Calculated properties

NiO (space group R-3m), -1% uniaxial strain along [1-100] by rigid-ion Morse (force field) -> highest phonon frequency at q = 0 for the cell used in the calculation 726.5 1/cm, strain energy 0.847 meV/atom, stress along the uniaxial loading direction (positive for tension) -2.954 GPa
Hf<sub>4</sub>GaGe (space group I422) by SevenNet-0 (machine-learned potential) -> highest phonon frequency at q = 0 for the cell used in the calculation 225.6 1/cm
ScInCu<sub>2</sub>O<sub>4</sub> (space group P-3m1), 1:1 superlattice by DFT (PBEsol) -> highest phonon frequency at q = 0 for the cell used in the calculation 731.0 1/cm
LaYMo<sub>2</sub>N<sub>6</sub> (space group Pm) by DFT (r2SCAN) -> highest phonon frequency at q = 0 for the cell used in the calculation 943.8 1/cm